DFT results

Calculations on a surface Al atom (bonded to 5 O; 2.4 Å below the adsorbate-free surface's top heavy atom) beside reacted AlMe3 (split into C2H6Al (on Al and O) and CH3 (on Al)) on bare amorphous Al2O3 (coverage 0.90 per nm²) with HSE06 ΔSCF on r2SCAN+rVV10 geometries (remark: its lab check passed, but had no case like this; one small patch, and a learned potential made the glass; its calibration, in a metal, may not carry over; other products may be lower) yield a core-level Al 2p3/2 binding energy (from the vacuum level of the adsorbate-free surface, calibrated to one measured line) of 79.96 eV. With PBEsol ΔSCF on r2SCAN+rVV10 geometries, we obtain for an Al atom (bonded to 3 C, and to 2 Ru and Al of the surface) of intact adsorbed AlEt3 on RuAl(110) (clean surface) (adsorption density 1.00 nm⁻²) (remark: its lab check passed, but had no case like this; its calibration, in a metal, may not carry over) a core-level Al 2p3/2 binding energy (from the Fermi level, calibrated to one measured line) of 72.26 eV. Calculations on a surface Al atom (bonded to 3 N and H; 0.1 Å below the adsorbate-free surface's top heavy atom) beside reacted SiHMe3 (split into C2H7Si (on Al and N) and CH3 (on Al)) on AlN(10-10) (clean surface) (adsorption density 1.08 nm⁻²) with HSE06 ΔSCF on r2SCAN+rVV10 geometries (remark: its lab check passed, but had no case like this; its calibration, in a metal, may not carry over; other products may be lower) yield a core-level Al 2p3/2 binding energy (from the vacuum level of the adsorbate-free surface, calibrated to one measured line) of 77.85 eV. With r2SCAN ΔSCF on r2SCAN+rVV10 geometries, we obtain for an Al atom (bonded to 3 Cl, and to Al of the surface) of intact adsorbed AlCl3 on clean Al(111) surface (adsorption density 0.91 nm⁻²) (remark: its lab check passed, but had no case like this) a core-level Al 2p3/2 binding energy (from the Fermi level, calibrated to one measured line) of 74.03 eV, a core-level Al 2p3/2 binding-energy shift (relative to the substrate's own line) of 1.37 eV, an initial-state part of the Al 2p3/2 shift (relative to the substrate's own line) of 0.82 eV and a final-state (screening) part of the Al 2p3/2 shift (relative to the substrate's own line) of 0.55 eV. Calculations on a surface Al atom (bonded to 6 Ni and 4 Al, and to B of the adsorbate; level with the adsorbate-free surface's top heavy atom; one of 2 alike) beside reacted B2H6 (split into B2H5 (on Al and Ni) and H (on Ni)) on NiAl(110) (clean surface) (adsorption density 1.08 nm⁻²) with PBEsol ΔSCF on r2SCAN+rVV10 geometries (remark: its lab check passed, but had no case like this; its calibration, in a metal, may not carry over; other products may be lower) yield a core-level Al 2p3/2 binding energy (from the Fermi level, calibrated to one measured line) of 72.72 eV. Calculations on an Al atom (bonded to 2 C and Cl, and to O of the surface) of intact adsorbed AlMe2Cl on hydroxylated monoclinic HfO2 (-111) facet with 2.3 terminal OH and 2.3 μ-OH groups per nm² (adsorption density 0.76 nm⁻²) with HSE06 ΔSCF on r2SCAN+rVV10 geometries (remark: its lab check passed, but had no case like this; its calibration, in a metal, may not carry over) yield a core-level Al 2p3/2 binding energy (from the vacuum level of the adsorbate-free surface, calibrated to one measured line) of 78.10 eV. Calculations on an Al atom (in C4H10AlO; bonded to O and C, and to Co of the surface) of reacted AlMe2(OiPr) (split into C4H10AlO (on Co and Si) and CH3 (on Si)) on CoSi2(111) without adsorbates, its outer trilayer consisting of one Co plane between two Si planes (adsorption density 0.91 nm⁻²) with RPBE ΔSCF on r2SCAN+rVV10 geometries (remark: its lab check passed, but had no case like this; its calibration, in a metal, may not carry over; other products may be lower) yield a core-level Al 2p3/2 binding energy (from the Fermi level, calibrated to one measured line) of 73.30 eV. Calculations on an Al atom (in C6H19AlN3; bonded to 3 N, and to O of the surface) of reacted Al(NMe2)3 (turned into C6H19AlN3 (with H from the slab, on O)) on SiO2(101) (α-cristobalite, single SiOH: 4.9 nm⁻²) (adsorption density 0.61 nm⁻²) with PBEsol ΔSCF on r2SCAN+rVV10 geometries (remark: its lab check passed, but had no case like this; its calibration, in a metal, may not carry over; other products may be lower) yield a core-level Al 2p3/2 binding energy (from the vacuum level of the adsorbate-free surface, calibrated to one measured line) of 78.88 eV.